DFT results

r2SCAN predicts that Al₃Hf₂ (Fdd2, No. 43) has a density ρ of 8.12 g/cm³, an energy above the lowest-energy combination of other phases of 20 meV atom⁻¹, a cohesive energy of 5.22 eV per atom and a DOS at the Fermi level of 0.45 per eV per atom. In experiments on Al3Hf2 (Fdd2), the density is 8.036 g/cm³ (X-ray).